First-principles data

[r²SCAN] Ta3C2N (P63/mmc), (10-12) surface: vacuum work function = 3.7 eV
[r²SCAN] B2 HfCo (Pm-3m), (210) surface: vacuum work function = 3.8 eV
[r²SCAN] WAl3 (C2/m), (312) surface: vacuum work function = 4.5 eV
[r2SCAN+rVV10] Sc6GeS3 (P21/m), (100) surface: vacuum work function = 3.0 eV
[r²SCAN] TiTa4Re4Os (R-3m), (11-20) surface: vacuum work function = 4.8 eV
[r²SCAN] Sc2RuPt (Fm-3m), (331) surface: vacuum work function = 3.9 eV
[r²SCAN] PtCd (P4/mmm), (201) surface: vacuum work function = 4.3 eV
[r²SCAN] Nb2MoGe2 (P4/mbm), (111) surface: vacuum work function = 4.5 eV
[r²SCAN] Mo2GeB2 (P4/mbm), (210) surface: vacuum work function = 4.6 eV
[r²SCAN] Zr6C5N (C2/m), (10-1) surface: vacuum work function = 3.5 eV
[r²SCAN] Ni4Al7Se2 (R-3m), (0001) surface, spin-paired calculation: vacuum work function = 3.5 eV
[r²SCAN] Zr4CuC2 (P63/mmc), (0001) surface: vacuum work function = 4.5 eV
[r²SCAN] Zr4CuAl7 (P-3m1), (10-10) surface: vacuum work function = 3.8 eV
[r²SCAN] Pr2Tm3Ru2 (C2/c), (311) surface: vacuum work function = 2.6 eV
[r2SCAN+rVV10] La3IrC4 (C2/m), (20-1) surface: vacuum work function = 3.0 eV
[r²SCAN] FeIr2Zn2 (I4/mmm), (001) surface: vacuum work function = 3.6 eV
[r²SCAN] Ca2Pd3Ag14 (R-3m), (10-10) surface: vacuum work function = 3.9 eV
[r²SCAN] HfTi3N4 (I4/mmm), (100) surface: vacuum work function = 2.5 eV
[r²SCAN] Sr2Ca3LaCu2Zn4Si6 (C2/m), (101) surface: vacuum work function = 3.5 eV
[r²SCAN] η-AuSn4 (Ccce), (130) surface: vacuum work function = 4.1 eV
[r²SCAN] Ni5Si4 (P21/m), (20-1) surface, spin-paired calculation: vacuum work function = 4.6 eV
[r²SCAN] CsHf2Te3 (P-6m2), (0001) surface: vacuum work function = 1.9 eV
[r2SCAN+rVV10] KIrTe3 (P21/m), (001) surface: vacuum work function = 1.3 eV
[r²SCAN] Ti3Sb (Cmme), (110) surface: vacuum work function = 4.0 eV
[r²SCAN] ThB2 (P6/mmm), (11-21) surface: vacuum work function = 2.4 eV
[r2SCAN+rVV10] Cs2Sc4S5 (P-3m1), (0001) surface: vacuum work function = 2.9 eV
[r2SCAN+rVV10] AlGe2Se6 (C222), (001) surface: vacuum work function = 5.5 eV
[r²SCAN] RhBiSb (P21/c), (100) surface: vacuum work function = 4.5 eV
[r²SCAN] Tc3Co (P63/mmc), (0001) surface: vacuum work function = 5.0 eV
[r2SCAN+rVV10] Ba7Bi3 (I4/mmm), (103) surface: vacuum work function = 2.4 eV
[r2SCAN+D4] LuI2 (P-3m1), (0001) surface: vacuum work function = 2.9 eV
[r²SCAN] MoPt5Si (P4/mmm), (113) surface: vacuum work function = 5.2 eV